| Formula | Symmetry | Theory | Lowest optical phonon frequency at Γ (imaginary shown as negative) [1/cm] |
|---|---|---|---|
| A15 V3Sb | Pm-3n | HSE12s | 106.2 |